According to PBEsol ΔSCF on r2SCAN+rVV10 geometries, an O atom (bonded to 3 Co of the surface; one of 3 alike) of reacted O3 (split into 3 × O (on Co)) on bare Co(0001) (coverage 1.19 per nm²) (remark: not checked against measurements; other products may be lower) has a core-level O 1s binding-energy shift (relative to O bonded to O in gaseous O3, after adding the adsorbate-free surface's work function) of -6.94 eV. According to r2SCAN with semicore states, an In atom (bonded to 5 O at 2.05 to 2.38 Å) in amorphous InGaZnO4 of low density (5.24 g/cm³) (defect-free, quenched sample 2) (remark: such values missed their lab check, which had only other elements; a learned potential made the glass) has a quadrupole coupling C_Q of ¹¹⁵In of -237 MHz.